MnGaGe (P4/nmm, no. 129), hafnium dopant on a manganese site, 1 out of 8
functional: DFT-r2SCAN
substitution energy: -0.23 eV

chalcopyrite cadmium silicon arsenide (I-42d, no. 122), palladium dopant on a silicon site, 1 out of 8
functional: DFT-r2SCAN
substitution energy: 1.61 eV

SrPdIn4 (P21/m), La substituting for Sr, 1 in 4
functional: DFT-HSE06
substitution energy: -0.78 eV

chalcopyrite CuInSe2 (I-42d), Ag substituting for Cu, 1 in 10
functional: DFT-r2SCAN
substitution energy: 0.17 eV

Y2O2BrI (P4mm), Se substituting for Br, 1 in 4
functional: DFT-PBEsol
remark: doubtful: it includes the strain energy of another functional's geometry
substitution energy: 2.53 eV

Hg5ZnS3Se3 (P3m1), Cl substituting for S (site 3 of 3), 1 in 9
functional: DFT-PBEsol
remark: doubtful
substitution energy: -0.12 eV

orthorhombic tungsten diphosphide, zinc dopant on a tungsten site, 1 out of 12
functional: DFT-HSE06
remark: doubtful: it includes the strain energy of another functional's geometry
substitution energy: 3.11 eV

CoNi2Sn4 (R-3m, no. 166), zinc dopant on a nickel site, 1 out of 8
functional: MACE-MPA-0 (machine-learned potential)
substitution energy: 0.54 eV

MgY2Rh4P3 (C222), Hf substituting for Y, 1 in 6
functional: PET-OMAD-S (machine-learned potential)
substitution energy: 0.90 eV

Ta2Pt2Se5Te3 (P3m1, no. 156), phosphorus dopant on a selenium site (site 5 of 5), 1 out of 20
functional: SevenNet-l3i5 (machine-learned potential)
remark: doubtful: it includes the strain energy of another functional's geometry
substitution energy: -0.07 eV

Mg2SnGeN4 (Pmn21, no. 31), silicon dopant on a tin site, 1 out of 4
functional: r²SCAN+rVV10
substitution energy: -2.71 eV

Nb4WC2N3 (P-6m2, no. 187), molybdenum dopant on a tungsten site, 1 out of 4
functional: PET-MAD-S 1.6 (machine-learned potential)
substitution energy: -0.15 eV

MgLi3 (Pm-3m, no. 221), mercury dopant on a lithium site, 1 out of 24
functional: PET-OMat-S (machine-learned potential)
substitution energy: -0.95 eV

LaCrO4 (P21/c), N substituting for O (site 1 of 4), 1 in 16
functional: r²SCAN+rVV10
remark: doubtful: it includes the strain energy of another functional's geometry
substitution energy: 3.06 eV

pyrochlore calcium pyrotantalate, rhenium dopant on a calcium site, 1 out of 8
functional: WC
remark: doubtful: it includes the strain energy of another functional's geometry
substitution energy: 9.14 eV

MgCu4Bi (F-43m, no. 216), platinum dopant on a copper site, 1 out of 16
functional: r²SCAN+rVV10
substitution energy: -0.95 eV

CdSnAsSb (R3m), Zn substituting for Cd, 1 in 7
functional: DFT-PBEsol
substitution energy: -0.15 eV

ZrFe2 (I41/amd, no. 141), titanium dopant on a zirconium site, -1.5% biaxial strain in the (001) plane, 1/8 doping
functional: DFT-PBEsol
remark: doubtful
substitution energy: -0.04 eV

hexagonal-diamond germanium, substitutional nitrogen, 1 out of 48
functional: DFT-PBEsol
remark: doubtful
substitution energy: 1.87 eV

GeBi2Te4 (R-3m, no. 166), beryllium dopant on a germanium site, 1 out of 4
functional: rVV10
substitution energy: 0.49 eV

Zr3SnN (Cmcm, no. 63), oxygen dopant on a nitrogen site, 1 out of 6
functional: DFT-r2SCAN
substitution energy: -1.41 eV

EuH2C2O6 (Amm2, no. 38), silicon dopant on a carbon site (site 1 of 3), 1 out of 8
functional: PET-OMat-S+D3(BJ) (machine-learned potential)
substitution energy: -0.71 eV

Sr2Pt4Ga3Bi (C222, no. 21), lithium dopant on a gallium site (4-fold site), 1 out of 9
functional: DFT-PBEsol
substitution energy: -0.40 eV

pentaniobium trisilicide (Fmmm, no. 69), zinc dopant on a niobium site (site 3 of 3), 1 out of 20
functional: DFT-PBEsol
remark: doubtful
substitution energy: 2.04 eV